Computed values

With HSE06 on r2SCAN geometries, we obtain for an O atom (bonded to 1 In and 2 Ga; 3.74 Å from the defect) at an O vacancy holding two H (charge 0; as two H on metals; the missing O was bonded to 1 In and 2 Ga; nearest metals Ga at 1.6 Å, Ga at 2.1 Å, In at 2.4 Å, Ga at 3.2 Å and Ga at 3.6 Å) in a-In-Ga-O (cation ratio In:Ga = 1:5) (remark: such values missed their lab check; a learned potential made the glass) a ¹⁷O quadrupole coupling constant (C_Q) of 5.93 MHz.
Calculations on an ordered monolayer of the alkyne C12H5F17 (C-H* + R-C≡CH → C-CH=CHR*, R = 1H,1H,2H,2H-perfluorodecyl) on diamond(111), with one H on each top C atom (3.04 molecules per nm², 1 per cell) with BEEF-vdW on rev-vdW-DF2 geometries (remark: this kind of calculation missed its lab check; such changes were mostly too negative) yield a change in work function after coating, taken as the vacuum-level step with band bending neglected of 0.55 eV.